First-principles data

According to DD-r2SCANH with spin-orbit coupling, magnesium orthotellurate (Mg3TeO6) (R-3) has a bandgap difference (lowest direct − fundamental, DD-r2SCANH) of 0.22 eV.
According to DD-r2SCANH with spin-orbit coupling, Sr3Sc2O5Cl2 (I4/mmm) has a bandgap difference (lowest direct − fundamental, DD-r2SCANH) of 0.27 eV.
According to DD-r2SCANH with spin-orbit coupling, BeSb2 (C222_1) has a bandgap difference (lowest direct − fundamental, DD-r2SCANH) of 0.45 eV.
At the DD-r2SCANH with spin-orbit coupling level, tungsten(IV) sulfide (WS2) (R-3m) shows a bandgap difference (lowest direct − fundamental, DD-r2SCANH) of 0.38 eV.
At the DD-r2SCANH with spin-orbit coupling level, In3AsSe3 (Cm) shows a bandgap difference (lowest direct − fundamental, DD-r2SCANH) of 0.04 eV.
According to DD-r2SCANH with spin-orbit coupling, HgAl2Te4 (I-42m) has a bandgap difference (lowest direct − fundamental, DD-r2SCANH) of 0.31 eV.
At the DD-r2SCANH with spin-orbit coupling level, Ca3La2YO3(BO3)3 (P1) shows a bandgap difference (lowest direct − fundamental, DD-r2SCANH) of 0.00 eV.
According to DD-r2SCANH, Ca(SCN)2 (C2/m) has a bandgap difference (lowest direct − fundamental, DD-r2SCANH) of 0.29 eV.
At the DD-r2SCANH with spin-orbit coupling level, K3GeClF6 (P6_3mc) shows a bandgap difference (lowest direct − fundamental, DD-r2SCANH) of 0.00 eV.
At the DD-r2SCANH with spin-orbit coupling level, NZP-type CsZP shows a bandgap difference (lowest direct − fundamental, DD-r2SCANH) of 0.00 eV.
According to DD-r2SCANH with spin-orbit coupling, CdBr2 (P63mc) has a bandgap difference (lowest direct − fundamental, DD-r2SCANH) of 0.00 eV.
At the DD-r2SCANH level, K2S3 (Cmc21) shows a bandgap difference (lowest direct − fundamental, DD-r2SCANH) of 0.05 eV.
At the DD-r2SCANH with spin-orbit coupling level, CsWAsO6 (P3) shows a bandgap difference (lowest direct − fundamental, DD-r2SCANH) of 0.00 eV.
At the DD-r2SCANH with spin-orbit coupling level, KSn2Ta3O10 (P4/mmm) shows a bandgap difference (lowest direct − fundamental, DD-r2SCANH) of 1.22 eV.
At the DD-r2SCANH with spin-orbit coupling level, half-Heusler ThPtSn shows a bandgap difference (lowest direct − fundamental, DD-r2SCANH) of 0.09 eV.
At the DD-r2SCANH with spin-orbit coupling level, Sr2MgO2Cl2 (I4/mmm) shows a bandgap difference (lowest direct − fundamental, DD-r2SCANH) of 0.31 eV.